Compound  Functional  Remark  Result
molybdenum diselenide (0001) (P6₃/mmc)/lithium iodide (100) (Fm3̄m) interface  r2SCAN+rVV10  -  work of separation 0.238 J m⁻²; minimum atom–atom distance between film and substrate 3.83 Å; interface dipole potential 0.197 eV
rubidium chloride (100) (Fm3̄m)/zirconium disulfide (0001) (P3̄m1) interface  r2SCAN+rVV10  -  work of separation 0.228 J m⁻²; minimum atom–atom distance between film and substrate 3.53 Å; interface dipole potential -0.176 eV
silver gallium telluride (110) (I4̄2d)/barium fluoride (110) (Fm3̄m) interface  r2SCAN+rVV10  -  work of separation 0.521 J m⁻²; minimum atom–atom distance between film and substrate 1.89 Å; interface dipole potential 1.89 eV
SrTa₄O₁₁(112̄0) (P6₃22)/KPrO₂(0001) (R3̄m) interface  r2SCAN+rVV10  -  work of separation 1.07 J m⁻²; minimum atom–atom distance between film and substrate 1.83 Å; interface dipole potential 3.03 eV
germanium selenide (100) (Pnma)/manganese(II) fluoride (110) (P4₂/mnm) interface  r2SCAN+rVV10  -  work of separation 0.379 J m⁻²; minimum atom–atom distance between film and substrate 2.60 Å; interface dipole potential -0.379 eV
platinum(110) (Fm3̄m)/V₃S(110) (I4̄2m) interface  r2SCAN+rVV10  -  work of separation 4.25 J m⁻²; minimum atom–atom distance between film and substrate 2.40 Å; junction contact potential 1.82 eV
KPrS₂(101̄4) (R3̄m)/lead selenide (100) (Fm3̄m) interface  r2SCAN+rVV10  -  work of separation 0.833 J m⁻²; minimum atom–atom distance between film and substrate 2.89 Å; interface dipole potential -0.856 eV
niobium diarsenide (101̄) (C2/m)/tungsten carbide (112̄0) (P6̄m2) interface  r2SCAN+rVV10  -  work of separation 2.14 J m⁻²; minimum atom–atom distance between film and substrate 1.96 Å; junction contact potential 0.214 eV
Nb₅Te₄(100) (I4/m)/PbTi₃O₇(001) (P2₁/m) interface, lattice match 2  r2SCAN+rVV10  this method failed a lab check: work of separation  work of separation 0.407 J m⁻²
Fm-3m Pt(100) on Pm-3m HoTl(100)  r2SCAN+rVV10  -  work of separation 5.44 J m⁻²; minimum atom–atom distance between film and substrate 2.55 Å; junction contact potential 2.33 eV
LaCuO₂(011̄2) (R3̄m)/BaZrN₂(001) (P4/nmm) interface  r2SCAN+rVV10  -  work of separation 0.576 J m⁻²; minimum atom–atom distance between film and substrate 2.73 Å; interface dipole potential 0.988 eV
iridium(100) (Fm3̄m)/Ba₂ZrO₄(001) (I4/mmm) interface  r2SCAN+rVV10  this method failed a lab check: work of separation  work of separation 1.19 J m⁻²